Crystal	Symmetry	Case	Theory	Cell volume per atom [Å³/atom]
Hf2CuAl3	#8	biaxially strained by -1% in the (001) plane	PET-MAD-S 1.6 (machine-learned potential)	16.5
Hf4N3	I4/mmm	-	PET-OMat-S (machine-learned potential)	13.3